## Pb3SnS4 (Cmmm)
AM05 results
remark: doubtful: it includes the strain energy of another functional's geometry
configurational energy relative to the ordered C2/m structure containing 42% unlike pairs: 0.468 meV per atom

## RbMoO3Cl (P2_1/m)
HSE12 results
calculated smallest direct gap: 1.649 eV

## RuAg2O2F4 (C2/m), -3% biaxial strain in (010), no Poisson relaxation
TPSSh results
calculated smallest direct gap: 1.671 eV

## ScAl2 (P6/mmm)
MACE-MPA-0 (machine-learned potential) results
volume: 18 Å3/atom

## Pb3SSe2 (C2/c)
HSE12s results
calculated band gap Eg: 0.8 eV

## Ce3Co2Zn2 (C2/m)
PET-OMat-S (machine-learned potential) results
remark: without LO-TO splitting
highest Γ-point phonon frequency: 197 cm⁻¹

## WTa3Te8 (P-6m2), at 4 GPa
r2SCAN+rVV10 results
volume: 25 Å3/atom

## Ag2CaI4 (C2/m)
r2SCAN results
mass density: 4.794 g cm⁻³
average distance from each atom to its closest neighbor: 2.823 angstrom
cell parameter a: 14.55 angstrom
cell parameter along the b axis: 4.628 angstrom
lattice parameter c: 7.987 angstrom
β (conventional cell): 100.5 °

## PrNiSi (P4/nmm)
r2SCAN results
remark: 4f moments left out
electronic density of states near the Fermi level (within about 0.2 eV): 0.876 states/eV per atom
max. atomic spin moment ms: 0.000 Bohr magnetons

## Ag12CuIn3 (P4/mmm), under uniaxial strain of -2.4% in the [110] direction
r2SCAN results
calculated band gap Eg: 0.0 eV

## BeHg3Te4 (P-4m2)
EV93 results
remark: doubtful: the gap is so narrow that the bands may be inverted
hole effective mass mh* harmonically averaged over directions: 0.067 m_0

## Ni7Ag (Fm-3m)
EAM (force field) results
lowest Γ-point phonon frequency excluding acoustic modes (imaginary reported as negative): 97.01 cm⁻¹

## Zr3S2Se2Te2 (P-3m1)
rev-vdW-DF2 results
electronic density of states near the Fermi level (within about 0.2 eV): 0.240 states/eV per atom

## W2Cr3N5 (P-6m2)
PBEsol results
electronic density of states near the Fermi level (within about 0.2 eV): 0.763 states/eV per atom

## CaAuSb (P6_3mc)
rVV10 results
remark: doubtful: it includes the strain energy of another functional's geometry
E_form: -0.8 eV atom⁻¹

## V6WFe (Amm2), (001) biaxial strain, ε = +1%
HISS results
calculated band gap Eg: 0.0 eV

## ZrPo (P6_3/mmc)
rev-vdW-DF2 results
lowest Γ-point phonon frequency excluding acoustic modes (imaginary reported as negative): 74.02 cm⁻¹

## HgCd2S2Se (R3m), using the HgZn2S2Se cell parameters
PBEsol results
calculated band gap Eg: 0.2 eV

## WSeTe (P3m1), using the PtSeTe cell parameters
rev-vdW-DF2 results
electronic density of states near the Fermi level (within about 0.2 eV): 0.869 states/eV per atom

## La2Pt2O7 (Fd-3m)
r2SCAN results
volume: 13 Å3/atom

## HfWCSi (R3m)
MACE-MPA-0 (machine-learned potential) results
remark: without LO-TO splitting
highest Γ-point phonon frequency: 486 cm⁻¹

## half-Heusler TiPtGe (F-43m)
TASK results
effective mass of electrons: 0.59 m_0

## C4H4I2HgN2 (C2/c)
r2SCAN+D3(BJ) results
E_form: -0.1 eV atom⁻¹

## Tl4MnPbF12 (R-3m), at 6 GPa
PBEsol results
cell parameter a: 5.735 angstrom
lattice parameter c: 27.86 angstrom
mass density: 8.208 g cm⁻³
average distance from each atom to its closest neighbor: 2.135 angstrom
average nearest-neighbor distance at the 6-coordinate Pb site: 2.067 angstrom